DFT results

Pd2Ge in I4/mmm, neutral Ge vacancy, 24-atom cell by DFT (PBEsol) -> density of states N(E) averaged over approximately E_F ± 0.4 eV 0.321 states/eV per atom
Ca1 Pt2 in P63/mmc, No. 194, neutral V_Pt center (site 1 of 2), 36-atom simulation cell by HSE06 hybrid DFT -> density of states N(E) averaged over approximately E_F ± 0.4 eV 0.356 states/eV per atom
La1 Sb1 Sn2 in P4/mmm, No. 123, Cd_Sb center, 1 out of 8 by DFT (PBEsol) -> density of states N(E) averaged over approximately E_F ± 0.4 eV 0.602 states/eV per atom
Ga9 Mg2 Zn1 in P4/mmm, No. 123 by r2SCAN+SOC -> density of states N(E) averaged over approximately E_F ± 0.4 eV 0.330 states/eV per atom
Nb1 Zn6 Zr1 in P4/mmm, No. 123 by r2SCAN meta-GGA -> density of states N(E) averaged over approximately E_F ± 0.4 eV 0.493 states/eV per atom
ordered TiFe2Al0.5Ga0.5 in Pmma, No. 51 by r2SCAN meta-GGA (remark: doubtful: the cells may be in different spin or electronic states, so their differences needn't come from the stated change) -> density of states N(E) averaged over approximately E_F ± 0.4 eV 0.650 states/eV per atom, spin polarization near the Fermi level -15.74 %, maximum atom-resolved spin moment 2.042 Bohr magnetons
NiAl3 in Pnma, Pt substituting for Ni, 1 in 8 by DFT (PBEsol) -> density of states N(E) averaged over approximately E_F ± 0.4 eV 0.289 states/eV per atom
Au1 Ge1 Na1 in Imm2, No. 44, Pd_Au center, 1 out of 8 by rVV10 -> density of states N(E) averaged over approximately E_F ± 0.4 eV 0.330 states/eV per atom
Au3 Pd3 V2 in Fmmm, No. 69 by OFR2 -> density of states N(E) averaged over approximately E_F ± 0.4 eV 0.948 states/eV per atom, spin polarization near the Fermi level 86.79 %, maximum atom-resolved spin moment 2.250 Bohr magnetons
Mo6 Nb1 V1 in P4/mmm, No. 123, W_Mo center (site 2 of 3), 1 out of 24 by DFT (PBEsol) -> density of states N(E) averaged over approximately E_F ± 0.4 eV 0.545 states/eV per atom
ordered Sr0.5Ca0.5Si2 in P-3m1, No. 164 by r2SCAN-L -> density of states N(E) averaged over approximately E_F ± 0.4 eV 0.164 states/eV per atom
Sn1 Ta2 in I4/mmm, No. 139, Pb_Ta center, 1 out of 18 by optB88-vdW -> density of states N(E) averaged over approximately E_F ± 0.4 eV 0.539 states/eV per atom